We ran r2SCAN on an unrelaxed geometry taken from a crystal on gaseous Zr(C17H29)(C7H7) (C17H29 has SMILES CC(C)(C)c1cc(C(C)(C)C)[c-](C(C)(C)C)c1, C7H7 has SMILES C1=CC=C[CH-]C=C1) (from the crystal with space group P21/c, Z = 4 per primitive cell) and found that its E(S = 1) − E(S = 0) is 177 kJ mol⁻¹.